At the HSE06 level, trigonal TiSiC<sub>2</sub> in No. 156 (-3% uniaxial strain along [0001], other dimensions held) shows a theoretical band gap of 1.73 eV. According to PBEsol, CaAg2Si2 in I4/mmm has a theoretical band gap of 0.00 eV. According to GW (G₀W₀@HSE06), orthorhombic Al<sub>4</sub>InP<sub>3</sub>Se<sub>3</sub> in No. 25 (remark: doubtful: the step to a band edge, which was taken from another method's bands, may not hold here) has a theoretical band gap of 2.28 eV. According to DD-RSH-CAM, 2H delafossite CuAlO<sub>2</sub> (at 8 GPa) has a theoretical band gap of 4.42 eV. According to LDA, orthorhombic Pd<sub>2</sub>Ag<sub>2</sub>Al in No. 69 has a theoretical band gap of 0.00 eV. At the HSE12s level, tetragonal Na<sub>2</sub>LiOCl in No. 123 shows a theoretical band gap of 4.81 eV. At the LDA level, Zn2PtO4 in Cmmm shows a theoretical band gap of 1.14 eV. At the LDA level, CsLiSO4 in F-43m shows a theoretical band gap of 5.13 eV. According to r²SCAN+D3(BJ), monoclinic MgPb<sub>2</sub>I<sub>6</sub> in No. 12 (+3% uniaxial strain along [010]) has a theoretical band gap of 2.85 eV. According to revM06, zincblende CdS has a theoretical band gap of 3.38 eV. Experimentally, CdS (F-43m) has a band gap of 2.42 eV (sphalerite, 298 K). According to WC+SOC, TaNbAl6 in P4/mmm (on the lattice of TaNbW6) has a theoretical band gap of 0.00 eV. According to HSE06, triclinic Sb<sub>4</sub>O<sub>7</sub> in No. 2 has a theoretical band gap of 3.85 eV. According to WC, MoTaN in P4/nmm has a theoretical band gap of 0.00 eV. At the ωB97X level, monoclinic Mg<sub>2</sub>ZnS<sub>3</sub> in No. 9 shows a theoretical band gap of 8.78 eV. According to r²SCAN+D3(BJ), monoclinic GeCl<sub>4</sub> in No. 15 (at 3 GPa) has a theoretical band gap of 4.50 eV. At the HSE06+D3 level, monoclinic Hf<sub>3</sub>Te<sub>2</sub>SeH<sub>3</sub>I<sub>3</sub> in No. 8 shows a theoretical band gap of 2.18 eV. According to PBEsol, Na2CuNbS4 in I-42m has a theoretical band gap of 0.77 eV. According to PBEsol, Li4In3Ga in P4/mmm has a theoretical band gap of 0.00 eV. According to PBEsol, tetragonal ScRhAu<sub>2</sub> in No. 123 (-3% uniaxial strain along [110]) has a theoretical band gap of 0.00 eV. At the MS-PBEl level, orthorhombic Cs<sub>2</sub>AgAuTiS<sub>4</sub> in No. 21 (at 1.5 GPa) shows a theoretical band gap of 1.49 eV. At the HSE06 level, tetragonal Ba<sub>2</sub>MnZn<sub>2</sub>As<sub>2</sub>O<sub>2</sub> in No. 139 shows a theoretical band gap of 0.00 eV. At the evGW@r²SCAN level, monoclinic Na<sub>2</sub>LiS<sub>3</sub> in No. 8 shows a theoretical band gap of 4.54 eV. At the r²SCANh level, Au2ZnSiTe4 in I-42m shows a theoretical band gap of 0.33 eV. According to LDA, SnGe12Si3 in P3m1 (-1.5% biaxial strain in the (0001) plane) has a theoretical band gap of 0.00 eV. According to SCAN, rhombohedral KLiTlSb in No. 160 (on the lattice of RbLiTlSb) has a theoretical band gap of 0.44 eV. At the HSE06 level, cubic TaRhSn in No. 216 (+3% biaxial strain in the (001) plane) shows a theoretical band gap of 1.32 eV. At the HSE06 level, trigonal Mg<sub>2</sub>GeO<sub>4</sub> in No. 164 shows a theoretical band gap of 5.42 eV. As measured, Mg2GeO4 (spinel, Fd-3m) has an optical gap of 5.1 eV (film, spectroscopic ellipsometry). According to HSE06, rhombohedral ZnIn<sub>2</sub>GeO<sub>6</sub> in No. 146 has a theoretical band gap of 3.24 eV. At the MS0 level, orthorhombic PtPd<sub>3</sub> in No. 65 shows a theoretical band gap of 0.00 eV. According to PBEsol, Mg2Pt2Ga in C2/m has a theoretical band gap of 0.00 eV. According to HSE06, rhombohedral IrPd in No. 166 has a theoretical band gap of 0.00 eV. At the HSE06 level, Y5SbAs4 in Immm (on the lattice of Sc5SbAs4) shows a theoretical band gap of 0.00 eV.